First-principles data

Crystal & Space group & System & Theory & Result & experiment \\
\hline
Th2Pb & P63/mmc, No. 194 & - & r²SCAN & average volume per atom 31.0 A^3/atom & - \\
TiGePo & P4/nmm, No. 129 & - & r²SCAN & smallest principal value of the phonon-limited resistivity tensor at 300 K 13.65 μΩ cm; maximum-to-minimum directional resistivity ratio 27.31; phonon-limited resistivity at 77 K from the Ziman formula (r2SCAN) 2.49 μΩ cm; temperature coefficient of the phonon-limited resistivity at 300 K in r2SCAN 0.38 % per K; τ_Drude (300 K, r2SCAN) 24.7 fs; ħω_p (r²SCAN) 3.14 eV & - \\
alpha-gallium phosphate & P3121, No. 152 & - & GGA-PBEsol & ΔHf -2.17 eV atom⁻¹ & formation enthalpy = -1413 kJ/mol (trigonal) \\
osmium ditelluride & Pnnm, No. 58 & - & Boltzmann equation in r2SCAN & directionally averaged lattice thermal conductivity κL at 300 K from the r2SCAN phonon BTE 29.99 W/(m·K) & - \\
scandium carbodiimide & P63/mcm, No. 193 & gap: HSE06, wavelength: 589, thickness: 500 & r2SCAN with independent particles and HSE06's gap, at 589 nm & n at 589 nm (for ħω < direct Eg) 2.12; optical birefringence at λ = 589 nm (provided ħω is below the direct bandgap) 0.948 & - \\
Ba(IO3)2 & Cm & - & optB86b-vdW & average volume per atom 19.0 A^3/atom & - \\
α-BaZr(PO4)2 & C2/m, No. 12 & - & G0W0 from r2SCAN & smallest direct energy gap from single-shot GW with r²SCAN orbitals and eigenvalues 7.59 eV; G₀W₀/r²SCAN gap difference Eg(direct) − Eg(fundamental) 0.05 eV & - \\
LiCa2PdH6 & Fm-3m, No. 225 & - & r²SCAN & ρ 3.31 g/cm³; decomposition energy (negative if stable) 100 meV per atom; cohesive energy per atom 2.87 eV atom⁻¹; DOS at EF 0.16 per eV per atom & - \\
Dy3AgGeS7 & P63, No. 173 & - & r²SCAN & high-frequency dielectric constant 7.14; lowest zone-centre optical mode frequency 32 cm^-1; highest phonon frequency at Γ with the non-analytical term correction 440 cm^-1; average frequency ω_avg of the polar lattice vibrations 133 cm^-1 & - \\
CsSrI3 & Pnma & - & r2SCAN+rVV10 & magnetic moment per atom 0.00 μB/atom & - \\
Nd4Cu3Sb4As4 & P-42m & - & a learned potential, quasi-harmonic to first order, on a structure that the potential relaxed and DFT didn't & average linear thermal expansion coefficient at 300 K (machine-learning potential) 13.2 ppm/K; mean αL (ML potential, 300–1000 K) 13.5 ppm/K; Grüneisen parameter γ at 300 K (MLIP) 1.77; αV KT (300 K, ML potential) 3.17 MPa/K; axial thermal expansivity along a at T = 300 K using a machine-learned force field 11.1 ppm/K; linear thermal expansion coefficient along the b axis at 300 K from a machine-learned potential 11.1 ppm/K & - \\
LiAlC & R-3m & - & an independent-particle absorption spectrum (r2SCAN, shifted to HSE06's gap) & electronic contribution to the relative permittivity at the independent-particle level 6.28; static birefringence Δn (IPA) 0.037; zero-frequency IPA refractive index n(0) 2.51; variation of the optical absorption onset with polarisation 0.63 eV; calculated energy of the absorption threshold above the fundamental gap 1.17 eV & - \\